Calculated properties

LaBe3P3 in Pnma, no. 62 by r2SCAN → average Bader charge of La 1.71 e, average Bader charge of Be 1.60 e, average Bader charge of P -2.17 e
C8H8N2Br2 in C2/m, no. 12 by r2SCAN+rVV10 → stiffness coefficient c44 3.6 GPa, stiffness coefficient c55 10.2 GPa, stiffness coefficient c66 7.4 GPa, stiffness coefficient c15 -0.7 GPa, stiffness coefficient c25 0.7 GPa, stiffness coefficient c35 -1.3 GPa
C15H13NO2 in P-1, no. 2 by r2SCAN+rVV10 → energy above the convex hull 277 meV per atom, cohesive energy (E_coh) 5.09 eV per atom, ρ 1.43 g/cc
C16H19BrO3 in P-1, no. 2 by r2SCAN+rVV10 shifted to the HSE06 gap → refractive index for 589 nm light polarised at an angle of 34° to the b-axis 1.58, refractive index for 589 nm light polarised at an angle of 56° to the b-axis 1.77, RI at 589 nm (21° from the c axis) 1.88
Cs2YbInI6 in Fm-3m, no. 225 by r2SCAN+rVV10 → Yb 5d PDOS at E_F (states/eV/Yb atom) 0.19, Yb 4f PDOS at E_F (states/eV/Yb atom) 2.92, In 5s PDOS at E_F (states/eV/In atom) 1.49, In 5p PDOS at E_F (states/eV/In atom) 0.013, I 5p PDOS at E_F (states/eV/I atom) 0.28
CaTcO4 in I4_1/a, no. 88 by r2SCAN → electron DOS mass m_de 5.1 mₑ, N_c at 300 K 2.9e+20 cm⁻³, energy distance to the next-lowest conduction band with the same spin orientation 0.40 eV, hole effective mass m_p* 8.6 mₑ, valence band DOS mass 17 mₑ, N_V (300 K) 1.8e+21 cm⁻³
La2Co2SnC in Immm, no. 71 by r2SCAN → net magnetic moment μ 0.00 μB per atom
CaCrP4O12 in C2/c, no. 15 by r2SCAN+U → incompressibility 43 GPa
RbPb2F5 in Immm, no. 71 by r2SCAN+SOC → VB spin splitting 0.00 meV, VB spin-splitting coefficient α 0.00 eV Å, conduction-band spin splitting 0.00 meV, spin-splitting coefficient α for conduction electrons 0.00 eV Å
Zr2Ni4AlSi3 in P-4m2, no. 115 by r2SCAN → optical absorption per unit volume of a small spherical particle in water between 400 and 700 nm 14 μm²/μm³, optical absorption per unit volume of a small spherical particle in water between 700 and 1350 nm 7.3 μm²/μm³
AgSn3Se6 in R3, no. 146 by r2SCAN+rVV10 → ε_2 at 0.5 eV excluding the intraband (Drude) term 2.0, ε_2 at 0.75 eV excluding the intraband (Drude) term 5.3, ε_2 at 1 eV excluding the intraband (Drude) term 9.5, ε_2 at 1.25 eV excluding the intraband (Drude) term 7.9, ε_2 at 1.5 eV excluding the intraband (Drude) term 6.2, ε_2 at 2 eV excluding the intraband (Drude) term 8.5
AmIF in P4/nmm, no. 129 by r2SCAN+rVV10 → electric field gradient (EFG) V_zz at iodine nuclei -4.57 ×10²¹ V/m², EFG asymmetry parameter η at the I site 0.01, modulus of the iodine nuclear quadrupole coupling e²Qq/h 76.1 MHz, highest I NQR frequency 22.8 MHz, electric field gradient (EFG) V_zz at fluorine nuclei -0.23 ×10²¹ V/m², EFG asymmetry parameter η at the F site 0.14